According to r²SCAN+rVV10, a polar o-phase (Pca21) ZrO2 (110) film with 8 layers of metal ions and vacuum on both sides (polar along c, each face carrying 2 H2O per 37 Å² surface cell) (remark: not checked against measurements; sensitive to the arrangement of H; the k-mesh can miss a band edge) has an ionisation energy (mean of both faces) of 6.73 eV, an electron affinity (mean of both faces) of 2.17 eV and a theoretical band gap (counting any surface states) of 4.56 eV.